Simulation summary

* monoclinic V2Cu (P2_1/m, No. 11): r²SCAN NN Cu–Cu separation 2.46 Å, NN V–V separation 2.46 Å
* orthorhombic YSc4As5 (Immm, No. 71): r²SCAN unscreened intraband plasma energy 2.41 eV, lowest plasmon frequency 16.98 eV, percentage of solar radiation absorbed by an opaque slab 58 %, T_vis of a 10 nm film 32 %, spectral width of the indefinite-permittivity range 0.00 eV, average interband dielectric loss factor ε″ over the 800–2500 nm band 7.6
* Ir2CuZn (C2/m): r²SCAN elastic stiffness constant C11 389 GPa, elastic stiffness constant C12 144 GPa, elastic stiffness constant C13 181 GPa, elastic stiffness constant C22 413 GPa, elastic stiffness constant C23 203 GPa, elastic stiffness constant C33 373 GPa
* orthorhombic Sc6Fe2Si (Immm, No. 71): r²SCAN μ_0M 0.11 T, spin polarization at E_F -22 %
* triclinic VPS4 (P-1, No. 2): r2SCAN+rVV10 effective electron mass at 6° to the [10−1] direction 3.5 m₀, electron effective mass at 13° from the b axis 14 m₀, effective electron mass at 17° to the [1−11] direction 44 m₀
* PtI3Br (Cc): r2SCAN+rVV10 E_hull 7 meV atom⁻¹, cohesive energy 2.60 eV per atom, ρ_calc 6.62 g/cm3, SOC-corrected formation energy -0.191 eV per atom
* tetragonal HfFe4Ge2 (P4_2/mnm, No. 136): r²SCAN site-projected magnetic moment of Hf -0.19 Bohr magnetons, site-projected magnetic moment of Fe 2.58 Bohr magnetons
* ScZrMo4 (F-43m): r²SCAN CIELAB lightness L* 85, CIELAB red-green coordinate a* -3, CIE 1976 b* coordinate 4, C* (CIELAB color) 5